DFT (r2SCAN) run on 4H-SiC, substitutional magnesium on the carbon site, 4H polytype, quasi-cubic (k) C site, charge +2, 2 unpaired electrons, Mg relaxed off the site finished: on-site force constant of Mg (softest direction) = 6.4 eV/Å², on-site force constant of Mg (intermediate direction) = 6.4 eV/Å², on-site force constant of Mg (stiffest direction) = 19.2 eV/Å²
hybrid DFT (HSE06) run on diamond cubic Si [Fd-3m], magnesium at an interstitial site, charge +2 finished: on-site force constant of Mg (in any direction) = 8.7 eV/Å²